First-principles data

Crystal  Space group  Case  Method  Remark  Result
Mg5TeSe4  I-4m2  holes  r2SCAN+SOC  -  Seebeck coefficient at 600 K and a carrier concentration of 1e+18 cm⁻³ 699 μV K⁻¹; Seebeck coefficient at 600 K and a carrier concentration of 1e+19 cm⁻³ 500 μV K⁻¹; Seebeck coefficient at 600 K and a carrier concentration of 1e+20 cm⁻³ 302 μV K⁻¹; Seebeck coefficient at 600 K and a carrier concentration of 1e+21 cm⁻³ 100 μV K⁻¹
SrMgGe2O6  C2/c  electrons  HSE06+SOC  -  Seebeck coefficient at 600 K and a carrier concentration of 1e+18 cm⁻³ -463 μV K⁻¹; Seebeck coefficient at 600 K and a carrier concentration of 1e+19 cm⁻³ -269 μV K⁻¹; Seebeck coefficient at 600 K and a carrier concentration of 1e+20 cm⁻³ -103 μV K⁻¹
LiMgVO4  Cmcm  electrons  HSE06+SOC  -  Seebeck coefficient at 600 K and a carrier concentration of 1e+18 cm⁻³ -809 μV K⁻¹; Seebeck coefficient at 600 K and a carrier concentration of 1e+19 cm⁻³ -611 μV K⁻¹; Seebeck coefficient at 600 K and a carrier concentration of 1e+20 cm⁻³ -414 μV K⁻¹; Seebeck coefficient at 600 K and a carrier concentration of 1e+21 cm⁻³ -226 μV K⁻¹
Ca2NF  Fd-3m  electrons  r2SCAN+SOC  -  Seebeck coefficient at 600 K and a carrier concentration of 1e+18 cm⁻³ -494 μV K⁻¹; Seebeck coefficient at 600 K and a carrier concentration of 1e+19 cm⁻³ -299 μV K⁻¹; Seebeck coefficient at 600 K and a carrier concentration of 1e+20 cm⁻³ -127 μV K⁻¹
Cd4OF6  P42/nmc  electrons  r2SCAN+SOC  -  Seebeck coefficient at 600 K and a carrier concentration of 1e+18 cm⁻³ -456 μV K⁻¹; Seebeck coefficient at 600 K and a carrier concentration of 1e+19 cm⁻³ -262 μV K⁻¹; Seebeck coefficient at 600 K and a carrier concentration of 1e+20 cm⁻³ -98 μV K⁻¹
Zn5TeSe4  R3m  holes  r2SCAN+SOC  The undoped crystal's own electrons and holes change the coefficient by 10 μV/K or more up to 10¹⁸ per cm³ at 900 K, and the second set's often at heavier doping and lower temperature too. Those values hang on the gap, and on giving electrons and holes the same relaxation time. r2SCAN usually makes a gap too narrow. HSE06 gives these bands a gap of 1.17 eV  Seebeck coefficient at 600 K and a carrier concentration of 1e+18 cm⁻³ 457 μV K⁻¹; Seebeck coefficient at 600 K and a carrier concentration of 1e+19 cm⁻³ 260 μV K⁻¹; Seebeck coefficient at 600 K and a carrier concentration of 1e+20 cm⁻³ 81 μV K⁻¹
Al5C3N  P63/mmc  holes  r2SCAN+SOC  -  Seebeck coefficient at 600 K and a carrier concentration of 1e+18 cm⁻³ 734 μV K⁻¹; Seebeck coefficient at 600 K and a carrier concentration of 1e+19 cm⁻³ 536 μV K⁻¹; Seebeck coefficient at 600 K and a carrier concentration of 1e+20 cm⁻³ 339 μV K⁻¹; Seebeck coefficient at 600 K and a carrier concentration of 1e+21 cm⁻³ 158 μV K⁻¹
double perovskite Sr2CaTeO6  -  holes  HSE06+SOC  The holes are so heavy that they may hop rather than move in bands, which the calculation assumes  Seebeck coefficient at 600 K and a carrier concentration of 1e+18 cm⁻³ 855 μV K⁻¹; Seebeck coefficient at 600 K and a carrier concentration of 1e+19 cm⁻³ 657 μV K⁻¹; Seebeck coefficient at 600 K and a carrier concentration of 1e+20 cm⁻³ 459 μV K⁻¹; Seebeck coefficient at 600 K and a carrier concentration of 1e+21 cm⁻³ 262 μV K⁻¹
Ba2Sc2(B2O5)(BO3)2  C2/c  holes  r2SCAN+SOC  -  Seebeck coefficient at 600 K and a carrier concentration of 1e+18 cm⁻³ 739 μV K⁻¹; Seebeck coefficient at 600 K and a carrier concentration of 1e+19 cm⁻³ 541 μV K⁻¹; Seebeck coefficient at 600 K and a carrier concentration of 1e+20 cm⁻³ 342 μV K⁻¹; Seebeck coefficient at 600 K and a carrier concentration of 1e+21 cm⁻³ 143 μV K⁻¹
CuZn2AlSe4  I-42m  holes  r2SCAN+SOC  -  Seebeck coefficient at 600 K and a carrier concentration of 1e+18 cm⁻³ 683 μV K⁻¹; Seebeck coefficient at 600 K and a carrier concentration of 1e+19 cm⁻³ 486 μV K⁻¹; Seebeck coefficient at 600 K and a carrier concentration of 1e+20 cm⁻³ 299 μV K⁻¹; Seebeck coefficient at 600 K and a carrier concentration of 1e+21 cm⁻³ 150 μV K⁻¹
C4H5ON2I  P-1  holes  r2SCAN+SOC  -  Seebeck coefficient at 600 K and a carrier concentration of 1e+18 cm⁻³ 717 μV K⁻¹; Seebeck coefficient at 600 K and a carrier concentration of 1e+19 cm⁻³ 518 μV K⁻¹; Seebeck coefficient at 600 K and a carrier concentration of 1e+20 cm⁻³ 321 μV K⁻¹; Seebeck coefficient at 600 K and a carrier concentration of 1e+21 cm⁻³ 129 μV K⁻¹
YMoN3  P21/m  holes  HSE06+SOC  -  Seebeck coefficient at 600 K and a carrier concentration of 1e+18 cm⁻³ 717 μV K⁻¹; Seebeck coefficient at 600 K and a carrier concentration of 1e+19 cm⁻³ 518 μV K⁻¹; Seebeck coefficient at 600 K and a carrier concentration of 1e+20 cm⁻³ 324 μV K⁻¹; Seebeck coefficient at 600 K and a carrier concentration of 1e+21 cm⁻³ 148 μV K⁻¹
wolframite-type ZnWO4  -  electrons  HSE06+SOC  -  Seebeck coefficient at 600 K and a carrier concentration of 1e+18 cm⁻³ -647 μV K⁻¹; Seebeck coefficient at 600 K and a carrier concentration of 1e+19 cm⁻³ -449 μV K⁻¹; Seebeck coefficient at 600 K and a carrier concentration of 1e+20 cm⁻³ -257 μV K⁻¹; Seebeck coefficient at 600 K and a carrier concentration of 1e+21 cm⁻³ -104 μV K⁻¹
ZnScF5  C2/c  holes  r2SCAN+SOC  -  Seebeck coefficient at 600 K and a carrier concentration of 1e+18 cm⁻³ 758 μV K⁻¹; Seebeck coefficient at 600 K and a carrier concentration of 1e+19 cm⁻³ 560 μV K⁻¹; Seebeck coefficient at 600 K and a carrier concentration of 1e+20 cm⁻³ 362 μV K⁻¹; Seebeck coefficient at 600 K and a carrier concentration of 1e+21 cm⁻³ 173 μV K⁻¹
Zn2SnSiN4  I-4  electrons  HSE06+SOC  -  Seebeck coefficient at 600 K and a carrier concentration of 1e+18 cm⁻³ -400 μV K⁻¹; Seebeck coefficient at 600 K and a carrier concentration of 1e+19 cm⁻³ -210 μV K⁻¹; Seebeck coefficient at 600 K and a carrier concentration of 1e+20 cm⁻³ -70 μV K⁻¹
SnGe4O9  C2  electrons  r2SCAN+SOC  -  Seebeck coefficient at 600 K and a carrier concentration of 1e+18 cm⁻³ -727 μV K⁻¹; Seebeck coefficient at 600 K and a carrier concentration of 1e+19 cm⁻³ -529 μV K⁻¹; Seebeck coefficient at 600 K and a carrier concentration of 1e+20 cm⁻³ -334 μV K⁻¹; Seebeck coefficient at 600 K and a carrier concentration of 1e+21 cm⁻³ -155 μV K⁻¹
NaScS2  R-3m  holes  r2SCAN+SOC  -  Seebeck coefficient at 600 K and a carrier concentration of 1e+18 cm⁻³ 646 μV K⁻¹; Seebeck coefficient at 600 K and a carrier concentration of 1e+19 cm⁻³ 448 μV K⁻¹; Seebeck coefficient at 600 K and a carrier concentration of 1e+20 cm⁻³ 258 μV K⁻¹; Seebeck coefficient at 600 K and a carrier concentration of 1e+21 cm⁻³ 96 μV K⁻¹
Sr3Sc2Bi4  C2/m  holes  r2SCAN+SOC  The undoped crystal's own electrons and holes change the coefficient by 10 μV/K or more up to 10¹⁸ per cm³ at 300 K, up to 10²⁰ at 600 K and up to 10²⁰ at 900 K, and the second set's often at heavier doping and lower temperature too. Those values hang on the gap, and on giving electrons and holes the same relaxation time. r2SCAN usually makes a gap too narrow. HSE06 gives these bands a gap of 0.49 eV  Seebeck coefficient at 600 K and a carrier concentration of 1e+18 cm⁻³ 148 μV K⁻¹; Seebeck coefficient at 600 K and a carrier concentration of 1e+19 cm⁻³ 173 μV K⁻¹; Seebeck coefficient at 600 K and a carrier concentration of 1e+20 cm⁻³ 200 μV K⁻¹; Seebeck coefficient at 600 K and a carrier concentration of 1e+21 cm⁻³ 65 μV K⁻¹
BaSrCaWO6  P-1  electrons  r2SCAN+SOC  -  Seebeck coefficient at 600 K and a carrier concentration of 1e+18 cm⁻³ -702 μV K⁻¹; Seebeck coefficient at 600 K and a carrier concentration of 1e+19 cm⁻³ -504 μV K⁻¹; Seebeck coefficient at 600 K and a carrier concentration of 1e+20 cm⁻³ -310 μV K⁻¹; Seebeck coefficient at 600 K and a carrier concentration of 1e+21 cm⁻³ -138 μV K⁻¹
vacancy-ordered double perovskite Cs2SnCl6  Fm-3m  holes  HSE06+SOC  -  Seebeck coefficient at 600 K and a carrier concentration of 1e+18 cm⁻³ 795 μV K⁻¹; Seebeck coefficient at 600 K and a carrier concentration of 1e+19 cm⁻³ 597 μV K⁻¹; Seebeck coefficient at 600 K and a carrier concentration of 1e+20 cm⁻³ 398 μV K⁻¹; Seebeck coefficient at 600 K and a carrier concentration of 1e+21 cm⁻³ 203 μV K⁻¹
SbO(AsO4)  P212121  electrons  HSE06+SOC  -  Seebeck coefficient at 600 K and a carrier concentration of 1e+18 cm⁻³ -470 μV K⁻¹; Seebeck coefficient at 600 K and a carrier concentration of 1e+19 cm⁻³ -275 μV K⁻¹; Seebeck coefficient at 600 K and a carrier concentration of 1e+20 cm⁻³ -107 μV K⁻¹
BaMgO2  P3121  electrons  HSE06+SOC  -  Seebeck coefficient at 600 K and a carrier concentration of 1e+18 cm⁻³ -479 μV K⁻¹; Seebeck coefficient at 600 K and a carrier concentration of 1e+19 cm⁻³ -284 μV K⁻¹; Seebeck coefficient at 600 K and a carrier concentration of 1e+20 cm⁻³ -114 μV K⁻¹
RbSn2Cl5  I4/mcm  holes  HSE06+SOC  -  Seebeck coefficient at 600 K and a carrier concentration of 1e+18 cm⁻³ 730 μV K⁻¹; Seebeck coefficient at 600 K and a carrier concentration of 1e+19 cm⁻³ 531 μV K⁻¹; Seebeck coefficient at 600 K and a carrier concentration of 1e+20 cm⁻³ 333 μV K⁻¹; Seebeck coefficient at 600 K and a carrier concentration of 1e+21 cm⁻³ 138 μV K⁻¹
Na2C6O4Br2·4H2O  P-1  holes  r2SCAN+SOC  -  Seebeck coefficient at 600 K and a carrier concentration of 1e+18 cm⁻³ 723 μV K⁻¹; Seebeck coefficient at 600 K and a carrier concentration of 1e+19 cm⁻³ 525 μV K⁻¹; Seebeck coefficient at 600 K and a carrier concentration of 1e+20 cm⁻³ 325 μV K⁻¹; Seebeck coefficient at 600 K and a carrier concentration of 1e+21 cm⁻³ 119 μV K⁻¹